Computed values

Within DFT (r2SCAN), Sr3WO6 (C2/m) (remark: has imaginary modes) is found to have a most imaginary phonon frequency of -82 cm-1 and a highest phonon frequency of 812 cm-1. Within r²SCAN+rVV10 and r²SCAN, hexagonal LaCl3 (P63/m) is found to have an electron Frohlich coupling of 13.4 and a mean longitudinal polar phonon of 31 meV. Within DFT (r2SCAN), LuBi2O4Br (No. 123) (at 300 K) is found to have a lattice thermal conductivity (a) of 8.4 W/(m K), a lattice thermal conductivity (b) of 8.4 W/(m K) and a lattice thermal conductivity (c) of 1.3 W/(m K). Electron transport in CsAs4F13 (No. 82) was studied in r²SCAN + spin-orbit coupling, where its Seebeck coefficient at 300 K (doping 1e+18 per cm³) equals -649 μV/K, its Seebeck coefficient at 300 K (doping 1e+19 per cm³) equals -451 μV/K, its Seebeck coefficient at 300 K (doping 1e+20 per cm³) equals -254 μV/K and its Seebeck coefficient at 300 K (doping 1e+21 per cm³) equals -76 μV/K.